{"formula": "PdF2-type CoF2", "xc": "r2SCAN+U", "net magnetic moment μ [Bohr magnetons per atom]": 0.00}
{"formula": "BaZn2(PO4)2", "sg": "P21/c", "xc": "r2SCAN", "phonon free energy at 50 K [meV atom⁻¹]": 82, "phonon free energy at 100 K [meV atom⁻¹]": 80, "phonon free energy at 200 K [meV atom⁻¹]": 69, "phonon free energy at 298 K [meV atom⁻¹]": 51, "phonon free energy at 600 K [meV atom⁻¹]": -36, "phonon free energy at 1000 K [meV atom⁻¹]": -204}